Simulation summary

[RPBE] Ni2ZnGe (Fm-3m) (remark: without LO-TO splitting): highest zone-center phonon frequency = 213 cm-1